DFT results

Q: What does r2SCAN+D3(BJ) give for a (10-11) slab of Ti2N (dititanium nitride) (space group No. 162) (t_film = 12.9 Å)?
A: The DOS within ~0.2 eV of E_F is 0.804 states/eV per atom.

Q: What does DFT (PBEsol) give for C14 CeOs2 (10-10) (space group No. 194) (t_film = 9.2 Å)?
A: The vacuum work function is 3.15 eV.

Task: estimate the HSE06 hybrid DFT result for La4Cu2O (100) (space group No. 139) (t_film = 9.8 Å).
Answer: DOS within ~0.2 eV of E_F 0.716 states/eV per atom

Task: estimate the vdW-DF-C09 result for a (001) slab of lithium tungsten oxide(IV) (t_film = 12.5 Å).
Answer: ionization potential (IP) 7.14 eV

Task: estimate the r2SCAN+D3(BJ)-ATM result for P substituting for O (3-fold site) in M-type LuTaO4 (space group C2/c) (1 in 16).
Answer: substitutional energy 7.99 eV

Task: estimate the r2SCAN meta-GGA result for Pb3Sn2S3Se2 (110) (space group No. 107) (t_film = 8.9 Å).
Answer: ionization potential (IP) 4.33 eV

Task: estimate the DFT (PBEsol) result for CoNiAl2 (space group P4/mmm).
Answer: volume 11.5 Å³/atom

Task: estimate the r2SCAN meta-GGA result for a La atom occupying a Ca lattice site (La_Ca) (next to 1 Ca, 12 Pt and 3 Sr) in SrCa3Pt8 (space group No. 8) (1/9 substitution).
Answer: lattice constant a 9.441 Å, b 5.450 Å, c lattice constant 9.448 Å, average bond length at the dopant site (16 nearest neighbors) 3.263 Å and change in average atomic volume 0.582 %

Q: What does HSE12 give for Al2SiSe (space group No. 122)?
A: The electron effective mass is 0.34 m_e.

Q: What does HSE06 hybrid DFT give for the (10-11) surface of ZrTa2Ir2Ga2 (space group R-3m) (7.4 Å film)?
A: The calculated E_g is 0.00 eV.

Task: estimate the r2SCAN meta-GGA result for Nb2Co3Ag (010) (space group No. 40) (t_film = 4.1 Å).
Answer: mean distance to the closest neighbouring atom 2.427 Å, vertical distance between the film's topmost and bottommost nuclei 2.608 Å and smallest interatomic separation 2.312 Å

Q: What does r2SCAN meta-GGA give for ScZr2Zn5 (100) (space group No. 139) (t_film = 6.6 Å)?
A: The vacuum work function is 4.02 eV.

Q: What does DFT (PBEsol) give for CaMgNi3O8 (space group No. 8)?
A: The volume is 10.3 Å³/atom.

Q: What does HSE06 hybrid DFT give for the (11-20) surface of CsNaCd2Sb2 (space group P-3m1) (12.1 Å film) (remark: doubtful: this k-mesh is coarse for a metal)?
A: The ionization potential (IP) is 3.87 eV.

Q: What does DFT (PBEsol) give for the (110) surface of MgPtAgGa (space group F-43m) (6.7 Å film) (remark: doubtful)?
A: The DOS within ~0.2 eV of E_F is 0.342 states/eV per atom.

Q: What does DFT (PBEsol) give for Ag3Cu2 (space group No. 164)?
A: The mass density is 9.350 g/cm3 and the average bond length from Ag to its 6 closest atoms is 2.634 Å.

Q: What does rev-vdW-DF2 give for AsSb5 (space group No. 8)?
A: The DOS within ~0.4 eV of E_F is 0.225 states/eV per atom.

Q: What does EAM (force field) give for CoCuAl12 (space group Cmmm)?
A: The transverse wave speed c_T in a polycrystalline solid is 3.088 km/s and the Θ_D (elastic) is 410.1 K.

Q: What does PET-OMat-S (machine-learned potential) give for CoNiCu2 (11-20) (space group No. 160) (t_film = 3.7 Å)?
A: The E_surf is 2.08 J/m².

Task: estimate the PET-OMat-S (machine-learned potential) result for Pd substituting for Hf in cotunnite HfO2 (space group Pnma) (1 in 8).
Answer: substitutional energy 10.35 eV

Task: estimate the HSE06 hybrid DFT result for a neutral P antisite on the In site (P_In) in InGa2P2Sb (space group No. 8) (36-atom cell, chemical potentials of the pure elements) (remark: doubtful: it includes the strain energy of another functional's geometry).
Answer: energy of formation 2.75 eV

Task: estimate the TASK result for Na2AgAsS4 (100) (space group No. 82) (t_film = 3.5 Å).
Answer: calculated smallest valence-to-conduction band gap at the same k-point 3.151 eV

Task: estimate the r2SCAN+D3(BJ) result for ZnSiN2 (space group R3m).
Answer: lattice constant a 3.041 Å and c lattice constant 15.48 Å

Q: What does DFT-LDA give for BaIr2BAs (100) (space group No. 107) (t_film = 7.9 Å)?
A: The DOS within ~0.2 eV of E_F is 0.452 states/eV per atom.

Q: What does r2SCAN+rVV10 give for a neutral Ti antisite on the Te site (Ti_Te) (next to 3 Mn) in TiMnTe4 (space group No. 164) (periodic cell with 24 atoms) (remark: doubtful)?
A: The DOS within ~0.4 eV of E_F is 0.447 states/eV per atom, the spin polarisation near the Fermi level is 27.06 %, the total spin moment m_s of the cell is 11.84 Bohr magnetons and the largest local spin magnetic moment μ_spin is 3.713 Bohr magnetons.

Q: What does DFT (PBEsol) give for a Tl atom occupying an Al lattice site (Tl_Al) in Pt4Pd3Al (space group No. 12) (1/4 substitution)?
A: The substitutional energy is 2.81 eV.

Q: What does HSE06 hybrid DFT give for Na3NbSe4 (space group No. 217)?
A: The ΔE_f is -1.08 eV/atom.

Task: estimate the r2SCAN meta-GGA result for Y2FeIrGa4 (010) (space group No. 38) (t_film = 8.4 Å) (remark: not the ground state).
Answer: total magnetic moment per atom 0.35 μB/atom

Task: estimate the r2SCAN+rVV10 result for a Fe atom occupying a Co lattice site (Fe_Co) (6-fold site) in Co2Al5 (space group No. 194) (1/8 substitution).
Answer: DOS within ~0.4 eV of E_F 0.356 states/eV per atom

Q: What does DFT (PBEsol) give for an In atom occupying a Sn lattice site (In_Sn) in Mg4HfSnO8 (space group No. 216) (1/4 substitution)?
A: The substitutional energy is 2.50 eV.

Task: estimate the r2SCAN meta-GGA result for Cd2OSe (100) (space group No. 36) (t_film = 7.5 Å).
Answer: mean distance to the closest neighbouring atom 2.245 Å, vertical distance between the film's topmost and bottommost nuclei 7.492 Å and smallest interatomic separation 2.031 Å

Q: What does r2SCAN+SOC give for a neutral Ta vacancy (next to 4 Ta and 4 Ti) in TiTa3 (space group P4/mmm) (32-atom cell)?
A: The DOS within ~0.4 eV of E_F is 1.380 states/eV per atom.